Computed values

Al2 As3 Ga1 in #156, V_As^0 (next to 1 Al and 3 Ga), 24-atom cell
functional: DFT-PBEsol
average outward displacement of the defect's nearest neighbors: -0.203 Å
max. displacement of host atoms: 0.531 Å